{"compound": "Mo3Co4Ni5", "space_group": "P4/mmm", "system": "-2.25% strain along the [110] axis, no transverse cell relaxation", "method": "r2SCAN", "electronic density of states near the Fermi level (within about 0.4 eV) [states/eV per atom]": 1.222, "strain energy [meV/atom]": 8.174, "uniaxial stress σ (positive in tension) [GPa]": -10.38}
{"compound": "ScMn2B6", "space_group": "Immm", "system": "ferromagnetic", "method": "r2SCAN", "electronic density of states near the Fermi level (within about 0.4 eV) [states/eV per atom]": 0.338, "spin polarization near EF [%]": -16.04, "largest local spin magnetic moment μ_spin [μ_B]": 1.546}
{"compound": "La4FeCuCo2Ge8", "space_group": "Cm", "method": "LDA", "electronic density of states near the Fermi level (within about 0.4 eV) [states/eV per atom]": 0.594}
{"compound": "ZrMo3S8", "space_group": "Imm2", "system": "(010) biaxial strain, ε = -2%", "method": "LDA", "remark": "doubtful: the average over energy may be far from the value at the Fermi level itself, and can even change the other way", "electronic density of states near the Fermi level (within about 0.4 eV) [states/eV per atom]": 0.304}